DFT results

With PW91, we obtain for anti-NiAs-type NbN (initial space group P63/mmc) a N(E) within ~0.2 eV of EF of 0.205 states/eV per atom and an average vF of 4.480 10⁵ m/s.